{"formula": "bond scission in a free Sn(OH)4 molecule to form Sn(OH)3 and OH", "xc": "PBE0-D3(BJ)//ωB97X-D3(BJ)", "remark": "not checked against measurements", "bond dissociation energy at 0 K [eV]": 3.59}
{"formula": "gas-phase dissociation RhCp(NH3) → RhCp + NH3", "xc": "ωB97M-V//ωB97X-D3(BJ)", "remark": "not checked against measurements", "bond dissociation energy at 0 K [eV]": 0.99}
{"formula": "the gas-phase dissociation ReO(OH) → Re(OH) + O", "xc": "ωB97M-V//ωB97X-D3(BJ)", "remark": "not checked against measurements", "bond dissociation energy at 0 K [eV]": 6.54}
{"formula": "RuBr + Cl channel of gas-phase RuClBr dissociation", "xc": "B2GP-PLYP-D3(BJ)//ωB97X-D3(BJ)", "remark": "not checked against measurements", "bond dissociation energy at 0 K [eV]": 3.82}
{"formula": "the gas-phase dissociation RuBr(CO)3 → Ru(CO)3 + Br", "xc": "PBE0-D3(BJ)//ωB97X-D3(BJ)", "remark": "not checked against measurements", "bond dissociation energy at 0 K [eV]": 3.06}
{"formula": "the gas-phase dissociation WF4(OH) → WF4 + OH", "xc": "r²SCAN-D4//ωB97X-D3(BJ)", "remark": "not checked against measurements", "bond dissociation energy at 0 K [eV]": 4.13}
{"formula": "BCl2 + O channel of gas-phase BOCl2 dissociation", "xc": "ωB97M-V//ωB97X-D3(BJ)", "remark": "not checked against measurements", "bond dissociation energy at 0 K [eV]": 5.91}
{"formula": "bond scission in a free Ge(NH2)4 molecule to form Ge(NH2)3 and NH2", "xc": "ωB97M-V//ωB97X-D3(BJ)", "remark": "not checked against measurements", "bond dissociation energy at 0 K [eV]": 3.76}
{"formula": "gas-phase dissociation InMe2F → InMeF + CH3", "xc": "r²SCAN-D4//ωB97X-D3(BJ)", "remark": "not checked against measurements", "bond dissociation energy at 0 K [eV]": 2.37}
{"formula": "Pt(CO)2 + Br channel of gas-phase PtBr(CO)2 dissociation", "xc": "CCSD(T)//ωB97X-D3(BJ)", "remark": "not checked against measurements", "bond dissociation energy at 0 K [eV]": 1.51}
{"formula": "gas-phase dissociation SiH2(NMe3) → SiH2 + NMe3", "xc": "CCSD(T)//ωB97X-D3(BJ)", "remark": "not checked against measurements", "bond dissociation energy at 0 K [eV]": 1.42}
{"formula": "gas-phase dissociation iPrOH → iPr + OH", "case": "parent molecule: isopropanol", "xc": "CCSD(T)//ωB97X-D3(BJ)", "remark": "not checked against measurements", "bond dissociation energy at 0 K [eV]": 4.02}
{"formula": "gas-phase dissociation Mo(O)EtCl → MoEtCl + O", "xc": "r²SCAN-D4//ωB97X-D3(BJ)", "remark": "not checked against measurements; a ground state's spin is unsure", "bond dissociation energy at 0 K [eV]": 6.32}
{"formula": "gas-phase dissociation P(OEt)2 → P(OEt) + OEt", "xc": "PBE0-D3(BJ)//ωB97X-D3(BJ)", "remark": "not checked against measurements; a structure keeps a stray imaginary mode", "bond dissociation energy at 0 K [eV]": 3.40}
{"formula": "bond scission in a free Mo(C6H6)(CO) molecule to form Mo(CO) and C6H6", "xc": "B2GP-PLYP-D3(BJ)//ωB97X-D3(BJ)", "remark": "not checked against measurements", "bond dissociation energy at 0 K [eV]": 3.26}
{"formula": "the gas-phase dissociation GaH2(NEt2) → GaH(NEt2) + H", "xc": "CCSD(T)//ωB97X-D3(BJ)", "remark": "not checked against measurements", "bond dissociation energy at 0 K [eV]": 3.50}
{"formula": "gas-phase dissociation HfCl2(NMe2) → HfCl2 + NMe2", "xc": "CCSD(T)//ωB97X-D3(BJ)", "remark": "not checked against measurements; spin-contaminated", "bond dissociation energy at 0 K [eV]": 4.10}
{"formula": "gas-phase dissociation HfCpF2 → HfCpF + F", "xc": "r²SCAN-D4//ωB97X-D3(BJ)", "remark": "not checked against measurements", "bond dissociation energy at 0 K [eV]": 6.90}
{"formula": "the gas-phase dissociation CF → C + F", "xc": "B2GP-PLYP-D3(BJ)//ωB97X-D3(BJ)", "remark": "not checked against measurements", "bond dissociation energy at 0 K [eV]": 5.59}
{"formula": "the gas-phase dissociation GaMePh → GaMe + Ph", "xc": "r²SCAN-D4//ωB97X-D3(BJ)", "remark": "not checked against measurements", "bond dissociation energy at 0 K [eV]": 1.85}
{"formula": "gas-phase dissociation EtPO3H2 → CH3CH2PO2OH + H", "case": "parent molecule: ethylphosphonic acid", "xc": "CCSD(T)//ωB97X-D3(BJ)", "remark": "not checked against measurements", "bond dissociation energy at 0 K [eV]": 4.91}
{"formula": "SnI + F channel of gas-phase SnFI dissociation", "xc": "ωB97M-V//ωB97X-D3(BJ)", "remark": "not checked against measurements", "bond dissociation energy at 0 K [eV]": 4.94}
{"formula": "bond scission in a free PtBr(CO) molecule to form PtBr and CO", "xc": "CCSD(T)//ωB97X-D3(BJ)", "remark": "not checked against measurements", "bond dissociation energy at 0 K [eV]": 2.51}
{"formula": "PF2 + Br channel of gas-phase PF2Br dissociation", "xc": "PBE0-D3(BJ)//ωB97X-D3(BJ)", "remark": "not checked against measurements", "bond dissociation energy at 0 K [eV]": 2.97}